Computed values

Al-site Si near the a-Al2O3/a-InGa3Zn2O8 interface, 0.3 Å from interface 1 in a-InGa3Zn2O8, coordinated by 5 O by DFT (r2SCAN) (remark: one site in one model; shallow levels aren't counted) -> charge state stable throughout the band gap of amorphous InGa3Zn2O8 1 e